Simulation summary

| crystal | space group | functional | mean distance from Hf to its 8 nearest neighbours [Å] |
|---|---|---|---|
| monoclinic hafnium telluride (HfTe3) | P21/m, monoclinic | r2SCAN+D3(BJ) | 2.994 |